Computed values

compound, space group, case, theory, remark, result
Cu2HfTe2S, "C2/m, #12", substitutional N on the S site, r2SCAN with HSE06 band edges, -, (0/-1) thermodynamic transition level above the valence band edge 0.02 eV; (0/-1) thermodynamic transition level below the conduction band edge 0.38 eV
Zr3AlC2 MAX phase, -, dilute Co impurity, r²SCAN, it replaces Al, E_sol at the solubility limit 1.66 eV; solute-induced volume change -2.6 Å³ per solute atom; impurity magnetic moment 1.7 μB
MgO, -, "Cl migration by the interstitial mechanism, rock-salt, charge -1", RPA+ on r2SCAN's orbitals, this method missed its lab check, energy barrier for migration in three dimensions 0.99 eV
monoclinic ZrO2, "P21/c, #14", complex formed by substitutional Y on the Zr site and substitutional C on the O site, r²SCAN, C_O–Y_Zr(+5) may not be converged, (+5/+3) thermodynamic transition level above the valence band edge 1.73 eV
rock-salt BaTe, Fm-3m, interstitial Te, r2SCAN+rVV10 with HSE06 band edges, -, "E_ZPL (electron capture, initial charge +1) 2.01 eV; dFC (electron capture, initial charge state +1) 0.43 eV; luminescence band maximum for radiative capture of an electron by the defect with charge +1 1.59 eV; PL band width W(300 K) for electron capture by the +1 state 0.35 eV"
(001) Na2CrO4 surface, "Cmcm, #63", "terminated by half a layer of Na over O, from the bulk band edges", HSE06, -, E_vac − E_VBM 7.16 eV
MgAl2S4, "R-3m, #166", "Mg antisite on the Al site, in the growth regime where the defect forms most readily", r2SCAN+rVV10 with HSE06 band edges, further charges may be stable, ΔEf(q = +1) with the Fermi energy at the VBM 1.18 eV; ΔEf(q = 0) with the Fermi energy at the VBM 0.49 eV; ΔEf(q = -1) with the Fermi energy at the VBM 1.27 eV
Ca3In2As4, Pnnm, "Ca on In's site, in the growth that favours it most", r2SCAN+rVV10 with HSE06 band edges, -, defect formation energy with EF halfway between the VBM and CBM 0.55 eV
(11-20) Cd4Te3Se surface, "R3m, #160", "terminated by Cd4Te3Se over Cd4Te3Se, from the bulk band edges", HSE06, -, E_vac − E_VBM 5.71 eV
(110) Ho2Sn2O7 pyrochlore surface, -, "terminated by half a layer of O over half a layer of HoSn, half a layer of O and HoSnO3, from the bulk band edges", HSE06, 4f levels left out, conduction band minimum below the vacuum level 2.62 eV
(100) KNaGeO3 surface, "Pna21, #33", "terminated by Na (out of KNaGeO) over O, KGeO (out of KNaGeO), O, O and KNaGeO", r²SCAN, -, occupied surface-state energy relative to the VBM 0.44 eV; energy separation of unfilled surface states below the conduction-band bottom 0.20 eV; direction-averaged surface stress (tensile positive) 0.3 N/m
Ca3SiO, "Imma, #74", "substitutional vanadium on the Ca site, at (0.25, 0.52, 0.25), Wyckoff 8g, synthesis conditions most conducive to this defect", r2SCAN with HSE06 band edges, -, ΔEf(q = +2) with the Fermi energy at the VBM 2.83 eV; ΔEf(q = 0) with the Fermi energy at the VBM 1.92 eV; ΔEf(q = -1) with the Fermi energy at the VBM 2.91 eV
Nb2S3, P21/m, "(10-1) surface, ending in S over S and S", r²SCAN, -, surface formation energy 0.24 J/m^2
BaLa2O4, Fd-3m, Mg on La's site, r2SCAN with HSE06 band edges, -, (+1/-1) thermodynamic transition level above the valence band edge 1.11 eV; (+1/-1) thermodynamic transition level below the conduction band edge 3.72 eV
Ti8AlC4, "I4/m, #87", dilute Mg impurity, r²SCAN, it replaces Al; with a chemical potential of -0.95 eV for the replaced atom, heat of solution ΔH_sol from the pure element 0.03 eV
(10-10) PbSb2O6-type CaSb2O6 surface, -, "terminated by half a layer of CaO2 over Sb, from the bulk band edges", r²SCAN, -, conduction band minimum below the vacuum level 3.93 eV
TlBiTe2, "R-3m, #166", "substitutional Tm on the Bi site, in the growth regime where the defect forms most readily", r2SCAN+rVV10 with HSE06 band edges, -, defect formation energy with EF halfway between the VBM and CBM 0.01 eV
Ti2FePtSb2, I-42d, "Pt vacancy, in the growth that favours it most", r2SCAN with HSE06 band edges, further charges may be stable, ΔEf(q = 0) with the Fermi energy at the VBM 1.07 eV; ΔEf(q = -1) with the Fermi energy at the VBM 2.40 eV; ΔEf(q = -2) with the Fermi energy at the VBM 3.53 eV
(111) Y2PdSi3 surface, "Fmmm, #69", terminated by 2 Si over 2 Y, r²SCAN, -, direction-averaged surface stress (tensile positive) 1.2 N/m
(0001) Bi2In2Se5 surface, "P-3m1, #164", terminated by Se over Bi, r2SCAN+rVV10, -, work function 4.79 eV
MgCd4S5, I-4, "neutral S vacancy, site 2c at 0 0.5 0.25, S-rich", r2SCAN+rVV10, -, formation enthalpy 2.93 eV
(101) AgZn2GaSe4 surface, "I-42m, #121", "terminated by half a layer of Ag over Se, from the bulk band edges", HSE06, -, E_vac − E_VBM 6.05 eV
(100) rock salt SrS surface, "Fm-3m, #225", "terminated by SrS over SrS, from the bulk band edges", r2SCAN+rVV10, -, E_vac − E_VBM 4.84 eV
(10-10) Hf2S surface, "P-3m1, #164", terminated by S over Hf, r²SCAN, -, work function 4.81 eV
ZnSe2O5, "Pbcn, #60", "substitutional C on the O site, equilibrated with the material's decomposition phases, lattice site 4c (0, 0.43, 0.25)", r2SCAN with HSE06 band edges, further charges may be stable, defect formation energy with EF halfway between the VBM and CBM 6.22 eV
Zn2GaPN4, "I-4, #82", "substitutional Al on the Zn site, Wyckoff position 2a at (0, 0, 0), chemical potentials set by the host's decomposition phases", r2SCAN with HSE06 band edges, -, defect formation energy with EF halfway between the VBM and CBM -0.02 eV
Zn4Te3Se, "P-43m, #215", substitutional F on the Te site, HSE06, -, (+1/-1) thermodynamic transition level above the valence band edge 1.46 eV; (+1/-1) thermodynamic transition level below the conduction band edge 0.63 eV
In2O3, Ia-3, "Cr migration by the interstitial mechanism, bixbyite, charge +3, unpaired electrons: 3", HSE06, "r2SCAN's barrier changed by -0.30 eV from the smaller supercell to the larger, so it may not be converged in the cell's size", 3D migration energy barrier Em 1.48 eV
Y0.65Sc0.35VO4, I41/a, random alloy, HSE06, -, calculated band gap in the presence of spin-orbit coupling 4.19 eV; calculated Eg bowing factor 0.29 eV
Hf3ZrO8, "P-1, #2", "substitutional Nb on the Hf site, Wyck. 2i, x/a = 0.22, y/b = 0.21, z/c = 0.98", r2SCAN with HSE06 band edges, further charges may be stable, "zero-phonon transition energy for hole capture by the q = 0 defect 3.68 eV; structural relaxation energy after a defect of charge 0 captures a hole 0.81 eV; avg. phonon energy (h⁺ capture at q = 0) 79 meV; lower limit of the Huang-Rhys parameter for hole capture at q = 0 10.2; vertical emission energy for radiative hole capture by the 0 state 2.87 eV; spectral width of the emission at T = 300 K (h⁺ capture, initial q = 0) 0.62 eV"
AgCd2GaSe4, "I-42m, #121", Ga vacancy, r2SCAN+rVV10 with HSE06 band edges, further charges may be stable, "spectral width of the emission at T = 300 K (h⁺ capture, initial q = -1) 0.35 eV"
Si3N4, -, "migration of the P interstitial, β-phase, q=-1", CCSD(T) embedded in RPA+, this method missed its lab check, migration energy Em parallel to [0 0 1] 0.67 eV